First-principles data

compound & functional & remark & activation energy for adatom hopping along the easiest direction [eV] \\
\hline
single adsorbed tantalum atom on (0001)-oriented ruthenium strained 1.5% in biaxial tension & RPBE & not checked against measurements & 0.498 \\